Computed values

[HSE06 on r²SCAN geometries] Si3Ge in the P-4m2 structure with 6.25% substitution of Ge by B (7.5×10²⁰ cm⁻³), ordered alloy, neutral dopants in a periodic supercell, undoped r2SCAN lattice parameters, without SOC (remark: this method missed its lab check): computed change in the gap between the host-like VBM and CBM on doping = -0.028 eV
[DFT (r2SCAN)] R3m-phase InGaZnO4 doped on the Zn site at Al/(Al + Zn) = 11.1 at.% (1.4×10²¹ Al atoms/cm³), crystalline, separate Ga and Zn layers, periodic dopants (q = 0), undoped r2SCAN cell, w/o SOC (remark: the same calculation in HSE06 missed its lab check): computed change in the gap between the host-like VBM and CBM on doping = 0.094 eV
[LAK on r²SCAN geometries] c-Si (Fd-3m) at a substitutional Al doping level of 2.3×10²⁰ cm⁻³ (atomic fraction 0.463%), neutral dopants on a regular lattice, r2SCAN cell of the dopant-free crystal, SOC off (remark: the same calculation in HSE06 missed its lab check): computed change in the gap between the host-like VBM and CBM on doping = -0.039 eV
[LAK on r²SCAN geometries] GaAs (F-43m) with Ge on 6.25% of the As sites (1.4×10²¹ cm⁻³), periodic array of neutral dopants, at the undoped r2SCAN lattice, no spin-orbit coupling (remark: the same calculation in HSE06 missed its lab check): computed change in the gap between the host-like VBM and CBM on doping = -0.080 eV
[LAK on r²SCAN+rVV10 geometries] MoS2 (2H polytype, P63/mmc) containing 7.7×10²⁰ V atoms per cm³ on 4.17% of its Mo lattice sites, non-SOC calculation, bulk layered phase, ordered array of charge-neutral dopants, undoped lattice constants from r2SCAN+rVV10 (remark: the same calculation in HSE06 missed its lab check): computed change in the gap between the host-like VBM and CBM on doping = -0.053 eV
[LAK on r²SCAN geometries] monoclinic β-Ga2O3 (C2/m) with 4.17% of the Ga atoms replaced by Ge (1.6×10²¹ cm⁻³), neutral dopant in a periodic supercell, site coordinated by 4 O, undoped r2SCAN lattice parameters, Cs site symmetry, without SOC (remark: the same calculation in HSE06 missed its lab check; another form is close in energy, and other methods may prefer it): computed change in the gap between the host-like VBM and CBM on doping = -0.112 eV
[DFT (r2SCAN)] 3C-SiC (space group F-43m) with 0.926% of the Si atoms replaced by Ga (4.5×10²⁰ cm⁻³), neutral dopants on a regular lattice, r2SCAN cell of the dopant-free crystal, SOC off (remark: the same calculation in HSE06 missed its lab check): computed change in the gap between the host-like VBM and CBM on doping = -0.038 eV
[LAK on r²SCAN geometries] heavily Ti-doped In2O3 (Ia-3) with 3.12% substitution on the In sublattice (9.5×10²⁰ cm⁻³), neutral dopant in a periodic supercell, site coordinated by 6 O, undoped r2SCAN lattice parameters, site symmetry 2, without SOC (remark: the same calculation in HSE06 missed its lab check; another form is close in energy, and other methods may prefer it): computed change in the gap between the host-like VBM and CBM on doping = 0.073 eV
[HSE06 on r²SCAN geometries] InGaZnO4 (R3m) with Mg on 25% of the Zn sites (3.1×10²¹ cm⁻³), crystal with Ga and Zn in separate layers, periodic array of neutral dopants, at the undoped r2SCAN lattice, no spin-orbit coupling (remark: this method missed its lab check): computed change in the gap between the host-like VBM and CBM on doping = 0.230 eV
[HSE06 on r²SCAN geometries] Si3Ge in the P-4m2 structure with 3.12% substitution of Ge by Al (3.8×10²⁰ cm⁻³), ordered alloy, neutral dopants in a periodic supercell, undoped r2SCAN lattice parameters, without SOC (remark: this method missed its lab check): computed change in the gap between the host-like VBM and CBM on doping = -0.054 eV
[TASK on r²SCAN geometries] SiC (polytype 4H, P63mc) with 3.8×10²⁰ cm⁻³ of P impurities at 0.781% occupancy of the C sublattice, r2SCAN cell dimensions of the dopant-free crystal, periodic neutral dopants, k site 4-fold coordinated by Si, local point group 3m, spin-orbit effects excluded (remark: the same calculation in HSE06 missed its lab check; another form is close in energy, and other methods may prefer it): computed change in the gap between the host-like VBM and CBM on doping = -0.047 eV
[TASK on r²SCAN+rVV10 geometries] 2H-MoS2 (P63/mmc) doped on the S site to As/(As + S) = 6.25% (2.3×10²¹ cm⁻³), non-SOC calculation, bulk layered phase, ordered array of charge-neutral dopants, undoped lattice constants from r2SCAN+rVV10 (remark: the same calculation in HSE06 missed its lab check; the band edge that is followed isn't the host's outermost in this method): computed change in the gap between the host-like VBM and CBM on doping = -0.218 eV
[TASK on r²SCAN geometries] Si3Ge in the P-4m2 structure with 1.04% substitution of Si by In (3.8×10²⁰ cm⁻³), ordered alloy, periodic array of neutral dopants, site beside 2 Si and 2 Ge, at the undoped r2SCAN lattice, site symmetry mm2, no spin-orbit coupling (remark: the same calculation in HSE06 missed its lab check; another form is close in energy, and other methods may prefer it): computed change in the gap between the host-like VBM and CBM on doping = -0.109 eV
[HSE06 on r²SCAN geometries] c-Ge (Fd-3m) at a substitutional Te doping level of 3.4×10²⁰ cm⁻³ (atomic fraction 0.781%), periodically doped with neutral impurities, r2SCAN cell parameters from before doping, excluding SOC, CB edge read at the L point (remark: this method missed its lab check; the band edge that is followed isn't the host's outermost in this method; dopant states pin the Fermi level, so the carrier count is an estimate): computed change in the gap between the host-like VBM and CBM on doping = -0.050 eV
[TASK on r²SCAN geometries] GaAs (F-43m) with S on 1.56% of the As sites (3.4×10²⁰ cm⁻³), periodic array of neutral dopants, at the undoped r2SCAN lattice, no spin-orbit coupling (remark: the same calculation in HSE06 missed its lab check): computed change in the gap between the host-like VBM and CBM on doping = -0.075 eV
[LAK on r²SCAN+rVV10 geometries] MoSe2 (2H polytype, P63/mmc) containing 3.2×10²⁰ V atoms per cm³ on 2% of its Mo lattice sites, non-SOC calculation, bulk layered phase, ordered array of charge-neutral dopants, undoped lattice constants from r2SCAN+rVV10 (remark: the same calculation in HSE06 missed its lab check): computed change in the gap between the host-like VBM and CBM on doping = -0.030 eV
[LAK on r²SCAN geometries] Ta-doped InGaZnO4 (R3m, 6.25% of In sites, 7.7×10²⁰ cm⁻³), crystalline, separate Ga and Zn layers, periodic dopants (q = 0), undoped r2SCAN cell, w/o SOC (remark: the same calculation in HSE06 missed its lab check): computed change in the gap between the host-like VBM and CBM on doping = -0.023 eV
[TASK on r²SCAN geometries] c-Ge (Fd-3m) at a substitutional In doping level of 6.8×10²⁰ cm⁻³ (atomic fraction 1.56%), periodically doped with neutral impurities, r2SCAN cell parameters from before doping, excluding SOC, CB edge read at the L point (remark: the same calculation in HSE06 missed its lab check; the band edge that is followed isn't the host's outermost in this method): computed change in the gap between the host-like VBM and CBM on doping = -0.077 eV
[LAK on r²SCAN geometries] 4H-SiC (P63mc) with a substitutional Sb concentration of 1.0×10²¹/cm³ (2.08% of Si lattice sites), neutral dopant in a periodic supercell, hexagonal site with 4 C neighbors, undoped r2SCAN lattice parameters, 3m site symmetry, without SOC (remark: the same calculation in HSE06 missed its lab check; another form is close in energy, and other methods may prefer it): computed change in the gap between the host-like VBM and CBM on doping = -0.047 eV
[HSE06 on r²SCAN geometries] P-doped Si3Ge (P-4m2) with 4.17% of the Si sites substituted (1.5×10²¹ cm⁻³), ordered alloy, periodic array of neutral dopants, site beside 4 Si, at the undoped r2SCAN lattice, site symmetry -42m, no spin-orbit coupling (remark: this method missed its lab check; another form is close in energy, and other methods may prefer it): computed change in the gap between the host-like VBM and CBM on doping = 0.015 eV
[LAK on r²SCAN geometries] Si3Ge (P-4m2) with Bi on 6.25% of the Ge sites (7.5×10²⁰ cm⁻³), ordered alloy, periodic array of neutral dopants, at the undoped r2SCAN lattice, no spin-orbit coupling (remark: the same calculation in HSE06 missed its lab check): computed change in the gap between the host-like VBM and CBM on doping = -0.198 eV
[LAK on r²SCAN geometries] 3C-SiC (space group F-43m) with 0.926% of the Si atoms replaced by As (4.5×10²⁰ cm⁻³), neutral dopants on a regular lattice, r2SCAN cell of the dopant-free crystal, SOC off (remark: the same calculation in HSE06 missed its lab check): computed change in the gap between the host-like VBM and CBM on doping = -0.020 eV
[DFT (r2SCAN)] 3C-SiC (space group F-43m) with 0.926% of the C atoms replaced by In (4.5×10²⁰ cm⁻³), neutral dopants on a regular lattice, r2SCAN cell of the dopant-free crystal, SOC off (remark: not checked against measurements): computed change in the gap between the host-like VBM and CBM on doping = 0.076 eV
[LAK on r²SCAN geometries] c-Ge (Fd-3m) at a substitutional Bi doping level of 6.8×10²⁰ cm⁻³ (atomic fraction 1.56%), periodically doped with neutral impurities, r2SCAN cell parameters from before doping, excluding SOC, CB edge read at the L point (remark: the same calculation in HSE06 missed its lab check): computed change in the gap between the host-like VBM and CBM on doping = -0.050 eV
[TASK on r²SCAN geometries] Si (Fd-3m) with Bi on 3.12% of the Si sites (1.5×10²¹ cm⁻³), periodic array of neutral dopants, at the undoped r2SCAN lattice, no spin-orbit coupling (remark: the same calculation in HSE06 missed its lab check): computed change in the gap between the host-like VBM and CBM on doping = -0.171 eV
[HSE06 on r²SCAN geometries] carbon-doped SiGe (F-43m) with a dopant concentration of 8.7×10²⁰ atoms/cm³ (3.7% of the silicon replaced), ordered alloy, neutral dopants in a periodic supercell, undoped r2SCAN lattice parameters, without SOC (remark: this method missed its lab check; other states lie between the host-like edges): computed change in the gap between the host-like VBM and CBM on doping = -0.002 eV
[TASK on r²SCAN geometries] Tl-substituted SiGe (F-43m, Ge-site dopant fraction 6.25%, dopant concentration 1.5×10²¹ cm⁻³), ordered alloy, neutral dopants in a periodic supercell, undoped r2SCAN lattice parameters, without SOC (remark: the same calculation in HSE06 missed its lab check): computed change in the gap between the host-like VBM and CBM on doping = -0.224 eV
[DFT (r2SCAN)] 1.5×10²¹ cm⁻³ N-doped Si3Ge (P-4m2 host, Si-site dopant fraction 4.17%), ordered alloy, periodic array of neutral dopants, site beside 4 Si, at the undoped r2SCAN lattice, site symmetry m, no spin-orbit coupling (remark: not checked against measurements; another form is close in energy, and other methods may prefer it; other states lie between the host-like edges): computed change in the gap between the host-like VBM and CBM on doping = 0.094 eV
[HSE06 on r²SCAN geometries] Si (Fd-3m) with Tl on 3.12% of the Si sites (1.5×10²¹ cm⁻³), periodic array of neutral dopants, at the undoped r2SCAN lattice, no spin-orbit coupling (remark: this method missed its lab check): computed change in the gap between the host-like VBM and CBM on doping = -0.294 eV
[HSE06 on r²SCAN geometries] β-Ga2O3 (C2/m) with H on 2.78% of the O sites (1.6×10²¹ cm⁻³), periodic array of neutral dopants, site beside 3 Ga (1 of them tetrahedral), at the undoped r2SCAN lattice, site symmetry m, no spin-orbit coupling (remark: this method missed its lab check; another form is close in energy, and other methods may prefer it): computed change in the gap between the host-like VBM and CBM on doping = 0.075 eV
[LAK on r²SCAN geometries] 3C-SiC (space group F-43m) with 0.926% of the Si atoms replaced by Sb (4.5×10²⁰ cm⁻³), neutral dopants on a regular lattice, r2SCAN cell of the dopant-free crystal, SOC off (remark: the same calculation in HSE06 missed its lab check): computed change in the gap between the host-like VBM and CBM on doping = -0.027 eV
[TASK on r²SCAN geometries] Si (Fd-3m) with Ga on 0.463% of the Si sites (2.3×10²⁰ cm⁻³), periodic array of neutral dopants, at the undoped r2SCAN lattice, no spin-orbit coupling (remark: the same calculation in HSE06 missed its lab check): computed change in the gap between the host-like VBM and CBM on doping = -0.038 eV